DFT results

With LAK on r2SCAN geometries, we obtain for an O atom (bonded to 1 Ga and 3 Zn at 1.85 to 2.07 Å) in a-GaZnO (Ga:Zn = 1:2) (undefected host, quenched structure no. 4) (remark: such values missed their lab check; a learned potential made the glass) a quadrupole coupling C_Q of ¹⁷O of 2.43 MHz.